Calculated properties

DFT (r2SCAN) gives CdInAsS (R3m) (remark: without LO-TO splitting) a highest phonon wavenumber at q = 0 (without LO–TO splitting) of 273 cm-1.
DFT-PBEsol predicts that NbV5 (Cmmm) (remark: without LO-TO splitting) has a highest phonon wavenumber at q = 0 (without LO–TO splitting) of 273 cm-1.
DFT (r2SCAN) predicts that Li2SnGeBr6 (R3) (remark: doubtful: this method may have relaxed the cell to another structure than the given one; without LO-TO splitting) has a highest phonon wavenumber at q = 0 (without LO–TO splitting) of 264 cm-1.
PET-OMAD-S (machine-learned potential) predicts that Mg3Ir2RhSi3 (P-62m) (remark: without LO-TO splitting) has a highest phonon wavenumber at q = 0 (without LO–TO splitting) of 384 cm-1.
HSE12+SOC predicts that PdSi2 (Fm-3m) (in the NiSi2 lattice) (remark: without LO-TO splitting) has a highest phonon wavenumber at q = 0 (without LO–TO splitting) of 407 cm-1.
PET-OMAD-S (machine-learned potential) gives Cd3HgSTe3 (R3m) (remark: without LO-TO splitting) a highest phonon wavenumber at q = 0 (without LO–TO splitting) of 261 cm-1.
r²SCAN+D3(BJ) predicts that SrCdAsI (R-3m) (remark: without LO-TO splitting) has a highest phonon wavenumber at q = 0 (without LO–TO splitting) of 184 cm-1.
DFT-PBEsol predicts that YAlSn (P-6m2) (remark: without LO-TO splitting) has a highest phonon wavenumber at q = 0 (without LO–TO splitting) of 331 cm-1.
hybrid DFT (HSE06) predicts that Pd5Ag (P4/mmm) (remark: without LO-TO splitting) has a highest phonon wavenumber at q = 0 (without LO–TO splitting) of 203 cm-1.
PET-OMAD-S (machine-learned potential) predicts that Rb2AuCl (Cmcm) (-1.2% uniaxial strain along [010]) (remark: without LO-TO splitting) has a highest phonon wavenumber at q = 0 (without LO–TO splitting) of 151 cm-1.
DFT (r2SCAN) predicts that Cs2NaScH6 (Fm-3m) (remark: without LO-TO splitting) has a highest phonon wavenumber at q = 0 (without LO–TO splitting) of 1321 cm-1.
PET-OMat-S (machine-learned potential) predicts that BaAu2In (R-3m) (remark: without LO-TO splitting) has a highest phonon wavenumber at q = 0 (without LO–TO splitting) of 133 cm-1.